Task: estimate the WC result for Ti$_{2}$Ge (I4/mcm).
Answer: density of states within about 0.2 eV of the Fermi level 0.540 states/eV per atom

Q: What does DFT-LDA give for YFeGe (100) (I4/mmm) (8.0 Å film)?
A: The density of states within about 0.2 eV of the Fermi level is 0.955 states/eV per atom, the spin polarisation near the Fermi level is -35.57 % and the largest spin moment on one atom is 1.417 μB.